Computed values

[Cu(C2H3N3)(H2O)5]²⁺(aq), octahedral, doublet, ligand bound by 1 ring N, protonated at ring N; ligand, in any protonation state: 1,2,4-triazole | ωB97M-V/SMD//B3LYP-D4 with 12 explicit outer waters | total intrinsic atomic orbital charge on the outer waters 0.47 e
[Hf(HPO4)(H2PO4)(OH)(H2O)3](aq), pentagonal bipyramidal, singlet, ligand bound by 3 phosphoryl O, protonated at phosphoryl O ×3; ligand, in any protonation state: phosphate | ωB97M-V/SMD//B3LYP-D4 with 12 explicit outer waters | total intrinsic atomic orbital charge on the outer waters 0.23 e
aqueous [Pb(C6H4N3)(H2O)4]⁺, square pyramidal, singlet, ligand bound by 1 ring N; ligand, in any protonation state: benzotriazole | ωB97M-V/SMD//B3LYP-D4 with 12 explicit outer waters (remark: a structure keeps a stray imaginary mode) | total intrinsic atomic orbital charge on the outer waters 0.11 e
[Ni(C2H3N3)(H2O)5]²⁺(aq), octahedral, triplet, ligand bound by 1 ring N, protonated at ring N; ligand, in any protonation state: 1,2,4-triazole | ωB97M-V/SMD//B3LYP-D4 with 12 explicit outer waters | total intrinsic atomic orbital charge on the outer waters 0.44 e
[Fe(C4H5NO4)(H2O)3]⁺ dissolved in water, octahedral, sextet, ligand bound by 1 amine N and 2 carboxyl O; ligand, in any protonation state: iminodiacetate | ωB97M-V/SMD//B3LYP-D4 with 12 explicit outer waters | total intrinsic atomic orbital charge on the outer waters 0.40 e
aqueous [Hf(C2H3O2)(OH)4(H2O)]⁻, octahedral, singlet, ligand bound by 1 carboxyl O; ligand, in any protonation state: acetate | ωB97M-V/SMD//B3LYP-D4 with 12 explicit outer waters | total intrinsic atomic orbital charge on the outer waters -0.38 e
Sn(C2O4)(OH)2²⁻ (aq), seesaw, singlet, ligand bound by 2 carboxyl O; ligand, in any protonation state: oxalate | ωB97M-V/SMD//B3LYP-D4 with 12 explicit outer waters | total intrinsic atomic orbital charge on the outer waters -0.64 e
[InCl2(H2O)4]⁺ dissolved in water, S = 0 state in an octahedral environment | ωB97M-V/SMD//B3LYP-D4 with 12 explicit outer waters | total intrinsic atomic orbital charge on the outer waters 0.58 e
[Pb(SO4)(H2O)3](aq), seesaw, singlet, ligand bound by 1 sulfuryl O; ligand, in any protonation state: sulfate | ωB97M-V/SMD//B3LYP-D4 with 12 explicit outer waters | total intrinsic atomic orbital charge on the outer waters -0.05 e
WO3F(OH)²⁻ (aq), trigonal bipyramidal, spin multiplicity 1 | ωB97M-V/SMD//B3LYP-D4 with 12 explicit outer waters | total intrinsic atomic orbital charge on the outer waters -0.50 e
aqueous [TeO(C2H4NO2)(OH)4]⁻, octahedral, singlet, ligand bound by 1 amine N; ligand, in any protonation state: glycinate | ωB97M-V/SMD//B3LYP-D4 with 12 explicit outer waters | total intrinsic atomic orbital charge on the outer waters -0.30 e
aqueous [Pb(C3H4N2)(OH)(H2O)2]⁺, seesaw, singlet, ligand bound by 1 ring N, protonated at ring N; ligand, in any protonation state: imidazole | ωB97M-V/SMD//B3LYP-D4 with 12 explicit outer waters | total intrinsic atomic orbital charge on the outer waters 0.09 e
CeF5(H2O)²⁻ (aq), S = 1/2 state in an octahedral environment | ωB97M-V/SMD//B3LYP-D4 with 12 explicit outer waters | total intrinsic atomic orbital charge on the outer waters -0.54 e
[RuF2(OH)(H2O)3](aq), S = 1/2 state in an octahedral environment | ωB97M-V/SMD//B3LYP-D4 with 12 explicit outer waters | total intrinsic atomic orbital charge on the outer waters 0.15 e
Co(C2H4O7P2)(H2O)4²⁻ (aq), octahedral, quartet, ligand bound by 2 phosphoryl O, protonated at alcohol O; ligand, in any protonation state: 1-hydroxyethane-1,1-diphosphonate | ωB97M-V/SMD//B3LYP-D4 with 12 explicit outer waters | total intrinsic atomic orbital charge on the outer waters -0.67 e
aqueous [VF6]⁻ ion, S = 0 state in an octahedral environment | ωB97M-V/SMD//B3LYP-D4 with 12 explicit outer waters | total intrinsic atomic orbital charge on the outer waters -0.10 e